Simulation summary

Task: estimate the r²SCAN+rVV10 result for a free-standing (100) slab of antipolar orthorhombic (Pbca) HfO2 with 2 cation layers (clean slab, indexed to a 10.0 × 5.2 × 5.0 Å bulk cell) (remark: not checked against measurements; it may have no barrier to the lower form; only metastable).
Answer: γ_surf (mean of both faces) 2.19 J/m², ΔE_tot w.r.t. the bulk P21/c phase 1820.0 meV per cation, energy relative to the most stable structure found for this film 376 meV per cation and abs(E_vac(top face) − E_vac(bottom face)) 0.00 eV